Calculations on an N vacancy near the interface of SiO2 on Si3N4 (model 2) (at a depth of 0.4 Å in amorphous SiO2 from interface 2, 3-fold coordinated by Si) with TASK (remark: one site in one model; includes a wider rearrangement of the stack; the defect moves or rebonds away from this site; the same calculation in HSE06 missed its lab check) yield a trap energy ET − EV for the +1/-1 transition, with respect to the a-Si3N4 valence band of 1.93 eV.